HSE06 hybrid DFT predicts that an O vacancy holding one H (charge 0; as H on metal; the missing O was bonded to 1 In and 2 Ga; nearest metals Ga at 1.7 Å, In at 1.9 Å, Ga at 2.3 Å, Ga at 3.3 Å and In at 3.4 Å) in amorphous In-Ga oxide (In:Ga = 1:5) (remark: not checked against measurements; a learned potential made the glass) has a relative energy E_rel (zero at the mean of the two neighboring charge states, positive for a never-stable form) of 0.95 eV.
HSE06 hybrid DFT gives an O vacancy holding one H (charge 0; as H on metal; the missing O was bonded to 3 Ga; nearest metals Ga at 1.7 Å, Ga at 2.5 Å, Ga at 2.7 Å, Ga at 3.2 Å and Ga at 3.7 Å) in amorphous Ga2O3 (remark: not checked against measurements; a learned potential made the glass) a relative energy E_rel (zero at the mean of the two neighboring charge states, positive for a never-stable form) of 0.87 eV.